Calculated properties

compound  symmetry  system  experiment  functional  remark  result
Ti2S3Te  P3m1  in the unit cell of Mo2S3Te  -  PBE+D3(BJ)  -  average nearest-neighbor distance 2.461 angstrom; average Ti-site bond length (6 nearest neighbors) 2.506 angstrom
Mo2S3Se  P3m1  uniaxial strain ∥ [11-20]: +1%  -  PBE+D3(BJ)  -  cell parameter a 3.182 angstrom; c 12.21 angstrom; theoretical density 5.658 g/cc; average nearest-neighbor distance 2.419 angstrom; shortest Mo nearest-neighbour distance 2.394 angstrom; longest Mo bond length in the first coordination shell 2.523 angstrom
barium zirconium titanium oxide (Ba3ZrTi2O9)  Cmm2  -  -  r2SCAN  -  volume per atom 13.6 A^3/atom
scandium indium nitride (Sc2InN3)  Immm  4 GPa  -  PET-MAD-S 1.6 (machine-learned potential)  without LO-TO splitting  highest-frequency Γ mode without LO–TO splitting 570 cm^-1
Ta2O5 (ditantalum pentoxide)  Cmmm  ε_biax = +2.4% in the (010) plane, all other strains zero  unstrained Ta2O5 (phase not stated): band gap 4.0 eV  PBEsol  -  calculated band-gap energy 1.92 eV
potassium sodium iron fluoride (KNaFeF4)  Amm2  -  -  PBE0  doubtful: the run may have ended in a false, metastable or unconverged electronic or spin state  calculated band-gap energy 3.78 eV
GeMo3C3Sn  P3m1  -  -  PBE  -  cell parameter a 3.495 angstrom; c 11.95 angstrom; theoretical density 6.771 g/cc; average nearest-neighbor distance 2.096 angstrom; shortest C nearest-neighbour distance 1.952 angstrom; longest C bond length in the first coordination shell 2.190 angstrom
copper gallium fluoride (CuGaF4)  Cmmm  -  -  PBE  doubtful  density of states within about 0.2 eV of the Fermi energy 0.210 states/eV per atom
lithium copper oxide (LiCu3O2)  Pn-3m  -  -  r2SCAN  -  density of states within about 0.4 eV of the Fermi energy 0.724 states/eV per atom
cadmium indium gallium oxide (CdInGaO4)  R3m  -  -  PBEsol  -  volume per atom 12.7 A^3/atom
PbGe2SnTe5  P3m1  +2% biaxial strain in the (0001) plane, other dimensions held  -  rev-vdW-DF2  doubtful  density of states within about 0.2 eV of the Fermi energy 0.499 states/eV per atom
MoCo  R-3m  -  -  PBE  not the ground state  net magnetic moment μ 0.28 μB/atom
In2AlAs3  Cc  -  -  PBEsol  -  shortest As nearest-neighbour distance 2.459 angstrom; longest As bond length in the first coordination shell 2.645 angstrom
chromium nickel boride (CrNi2B3)  Amm2  -  -  PBEsol  -  density of states within about 0.4 eV of the Fermi energy 0.533 states/eV per atom
wurtzite GaP  P63mc  -  GaP (F-43m): electronic permittivity 9.08, refractive index 3.31 (visible)  PBE  doubtful  average high-frequency dielectric constant 10.34; orientationally averaged refractive index in the long-wavelength limit 3.215
ruthenium iridium silicide (RuIr2Si6)  I4/mmm  -  -  rSCAN  -  density of states within about 0.2 eV of the Fermi energy 0.414 states/eV per atom